When a-InGaZnO4:H_i (168-atom sample no. 5) is calculated with r2SCAN (remark: a learned potential made the glass; the activation energy is too high, to judge by measurements), the long-range migration barrier from the deepest site (charge +1) is 1.24 eV.